First-principles data

rhombohedral Sc₃Y₂Ga₂N₇ (R3m, #160), (0001) plane strained biaxially by +2.4%, remaining dimensions unchanged / r2SCAN / electron effective mass: 0.43 electron masses
trigonal Cd₅BeSSe₅ (P3m1, #156) / PBEsol / electron effective mass: 0.08 electron masses
tetragonal Sc₄In₃N₇ (I4/mmm, #139), 12 GPa / mBEEF / electron effective mass: 0.35 electron masses
tetragonal MgHg₂WN₄ (I4̄2m, #121) / mBJ / electron effective mass: 0.41 electron masses
Rb2LaBiS4 (P2/m), at 1 GPa / TASK / electron effective mass: 0.47 electron masses
Cu2CdSiSe3Te (Cm) / LMBJ / electron effective mass: 0.17 electron masses
rhombohedral Au₃VSSe₃ (R3m, #160) / r2SCAN / electron effective mass: 1.70 electron masses
trigonal Mg₂SiO₄ (P3̄m1, #164) / r2SCAN / electron effective mass: 0.42 electron masses
hexagonal CaCdPH (P6₃mc, #186) / WC / electron effective mass: 0.43 electron masses
C2H6Zn (P21/c) / rVV10 / electron effective mass: 0.65 electron masses
trigonal CsKGe₂P₂ (P3m1, #156) / PBEsol / electron effective mass: 0.42 electron masses
ZrMo2O8 (P-3m1), -1% uniaxial strain along [1-100] / r²SCAN+D3(BJ) (remark: doubtful: it relaxed to a cell whose proportions differ from the given one's by over 8%) / electron effective mass: 1.00 electron masses
trigonal CdBe₂ZnS₄ (P3m1, #156) / PBEsol / electron effective mass: 0.27 electron masses
rhombohedral S (R-3) / rev-vdW-DF2 / electron effective mass: 0.76 electron masses
C3H6O (P21/c) / HSE06+D3(BJ) (remark: doubtful: the k-points may have missed a band edge, or a crossing of bands) / electron effective mass: 3.08 electron masses
monoclinic TlCu₇O₄ (C2/m, #12) / AM05 / electron effective mass: 0.20 electron masses
tetragonal MgZrN₂ (I4₁/amd, #141) / r2SCAN / electron effective mass: 0.28 electron masses
tetragonal HoSb₂O₄I (P4/mmm, #123) / r2SCAN / electron effective mass: 0.21 electron masses
rhombohedral Li₄CdP₂ (R3̄m, #166) / PBEsol / electron effective mass: 0.45 electron masses
tetragonal Ba₂HfSe₄ (I4/mmm, #139) / r2SCAN (remark: doubtful) / electron effective mass: 0.24 electron masses
hexagonal Li₂NbVTe₄ (P6̄m2, #187) / PBEsol+SOC (remark: doubtful: the gap is so narrow that the bands may be inverted) / electron effective mass: 0.96 electron masses
triclinic SrCaSnGeSe₄ (P1, #1) / r²SCAN+rVV10 / electron effective mass: 0.36 electron masses
In2AlB2N5 (R3m) / PBEsol / electron effective mass: 0.21 electron masses
monoclinic C₈H₈BrNO₂ (P2₁, #4), shear strain of +6.75% between the [100] and [010] directions / rVV10 (remark: doubtful: the cell isn't fully relaxed) / electron effective mass: 4.67 electron masses
monoclinic LiP₃O₈ (C2/m, #12) / SCAN (remark: doubtful) / electron effective mass: 0.75 electron masses
RbKC2O2 (Cmcm), +1.5% uniaxial strain along [010] / PBEsol / electron effective mass: 0.65 electron masses
monoclinic Sr₃V₂O₈ (C2, #5) / r2SCAN (remark: doubtful) / electron effective mass: 2.23 electron masses
Mg5SnS5Se (Pm) / PBEsol / electron effective mass: 0.33 electron masses
rhombohedral HfSn₅N₈ (R3̄m, #166) / AK13 / electron effective mass: 0.16 electron masses
rhombohedral Sc₂SeTe₂ (R3m, #160), (0001) plane strained biaxially by +2.4%, remaining dimensions unchanged / r²SCAN+rVV10 / electron effective mass: 0.69 electron masses
monoclinic CdZn₄Se₃Te₂ (Cm, #8), (001)-plane biaxial strain: +1.6% / PBEsol / electron effective mass: 0.07 electron masses
triclinic C₁₄H₂₆PdO₆ (P1̄, #2) / HISS (remark: doubtful) / electron effective mass: 3.20 electron masses